DFT-PBEsol run on CdO [F-43m], +0.75% biaxial strain in the (001) plane finished: softest optical mode frequency at q = 0 (negative if unstable) = 328.2 1/cm
DFT-PBEsol run on Si2CO6 [C2] finished: softest optical mode frequency at q = 0 (negative if unstable) = 128.0 1/cm
DFT-r2SCAN run on CdScGaC2 [P-4m2] finished: softest optical mode frequency at q = 0 (negative if unstable) = -103.4 1/cm
PBE+D3(BJ) run on aluminum thiophosphate (AlPS4) [P-42c], +2.4% biaxial strain in the (001) plane finished: softest optical mode frequency at q = 0 (negative if unstable) = 71.78 1/cm, orientationally averaged electronic relative permittivity ε_r,∞ = 4.714, mean long-wavelength refractive index = 2.171, birefringence (n_e − n_o) = -0.030
vdW-DF-cx run on wurtzite gallium nitride [P6_3mc], +1.5% uniaxial strain along [11-20], other dimensions held finished: softest optical mode frequency at q = 0 (negative if unstable) = 135.5 1/cm
MACE-MPA-0 (machine-learned potential) run on ScHfCu2 [P4/mmm], +0.5% uniaxial strain along [100] finished: softest optical mode frequency at q = 0 (negative if unstable) = 94.81 1/cm
PET-MAD-S 1.6 (machine-learned potential) run on Zr2TiVSi4 [Pmmm] finished: softest optical mode frequency at q = 0 (negative if unstable) = -106.4 1/cm
optB86b-vdW run on tantalum carbide (TaC) [P6_3/mmc] finished: softest optical mode frequency at q = 0 (negative if unstable) = 172.3 1/cm
DFT-r2SCAN run on Ga2TeSe, sheet, +2% uniaxial strain in its plane, at right angles to a shortest lattice vector, other dimensions held finished: softest optical mode frequency at q = 0 (negative if unstable) = 48.80 1/cm
MACE-MPA-0 (machine-learned potential) run on MgZn6O7 [Imm2] finished: softest optical mode frequency at q = 0 (negative if unstable) = 56.96 1/cm
rVV10 run on PbGeO2 [P4/nmm] (remark: doubtful) finished: softest optical mode frequency at q = 0 (negative if unstable) = -136.9 1/cm
DFT-r2SCAN run on InGaO3 [R3c], +1.6% uniaxial strain along [11-20] finished: softest optical mode frequency at q = 0 (negative if unstable) = 137.3 1/cm
DFT (LDA) run on beta-GaS [P63/mmc], -0.75% biaxial strain in the (0001) plane finished: softest optical mode frequency at q = 0 (negative if unstable) = 13.67 1/cm
MACE-MPA-0 (machine-learned potential) run on MgCd2CoO4 [P3m1] (remark: not the ground state) finished: softest optical mode frequency at q = 0 (negative if unstable) = 37.00 1/cm
DFT-PBE run on Sn3GeSi2 [P3m1] finished: softest optical mode frequency at q = 0 (negative if unstable) = 43.48 1/cm
DFT-PBE run on PtZrP2 [P4/nmm] finished: softest optical mode frequency at q = 0 (negative if unstable) = -93.54 1/cm
PET-OMAD-S+D3(BJ) (machine-learned potential) run on chalcopyrite BeSnAs2, -0.5% uniaxial strain along [110] finished: softest optical mode frequency at q = 0 (negative if unstable) = 69.29 1/cm
DFT-PBEsol run on wurtzite indium arsenide, +2% biaxial strain in the (0001) plane finished: softest optical mode frequency at q = 0 (negative if unstable) = 38.08 1/cm
PET-OMat-S (machine-learned potential) run on Zr2Nb4C3 [P-3m1] finished: softest optical mode frequency at q = 0 (negative if unstable) = 44.46 1/cm
SevenNet-0 (machine-learned potential) run on TiSi3C4 [P3m1] finished: softest optical mode frequency at q = 0 (negative if unstable) = 109.8 1/cm
DFT-PBEsol run on KCu4O3 [P4/mmm] finished: softest optical mode frequency at q = 0 (negative if unstable) = -76.56 1/cm
MACE-MPA-0 (machine-learned potential) run on Fe2CoNi [I4/mmm] finished: softest optical mode frequency at q = 0 (negative if unstable) = 142.6 1/cm
DFT-PBEsol run on InGaPSb [R3m], +0.75% biaxial strain in the (0001) plane finished: softest optical mode frequency at q = 0 (negative if unstable) = 46.61 1/cm
DFT-PBE run on Cu3HgC [Pm-3m], -1.2% biaxial strain in the (001) plane finished: softest optical mode frequency at q = 0 (negative if unstable) = 85.91 1/cm